Calculated properties

bare AlN(10-10), surface Al atom (bonded to 3 N, and to F of the adsorbate; level with the adsorbate-free surface's top heavy atom; one of 4 alike) beside reacted MoF6 (split into F4Mo (on Al and N) and 2 × F (on Al)), coverage 1.08 per nm² by r²SCAN ΔSCF on r²SCAN+rVV10 geometries (remark: its lab check passed, but had no case like this; other products may be lower) -> Al 2p3/2 BE shift from the substrate signal 0.57 eV, initial-state Al 2p3/2 chemical shift referenced to the substrate signal 0.27 eV, final-state term of ΔE_B(Al 2p3/2) relative to the substrate peak 0.30 eV
a-Al₂O₃ (7.2 F/nm²), surface Al atom (bonded to 2 F and 2 O, and to N of the adsorbate; 0.8 Å below the adsorbate-free surface's top heavy atom) beside intact adsorbed SiMe2(NMe2)2, 0.90 nm⁻² coverage by r²SCAN ΔSCF on r²SCAN+rVV10 geometries (remark: its lab check passed, but had no case like this; one small patch, and a learned potential made the glass; the surface is metastable, as it has a lower form) -> Al 2p3/2 BE shift from the substrate signal 0.06 eV, initial-state Al 2p3/2 chemical shift referenced to the substrate signal -0.17 eV, final-state term of ΔE_B(Al 2p3/2) relative to the substrate peak 0.23 eV
hydroxylated monoclinic HfO₂ (1̄11) facet with 2.3 terminal OH and 2.3 μ-OH groups per nm², Al atom (bonded to H and 2 C, and to 2 O of the surface) of intact adsorbed AlHMe2, 0.76 nm⁻² coverage by HSE06 ΔSCF on r²SCAN+rVV10 geometries (remark: not checked against measurements; a bond of the surface opens) -> core-level Al 2p3/2 binding-energy shift (relative to Al bonded to H and 2 C in gaseous AlHMe2) -1.63 eV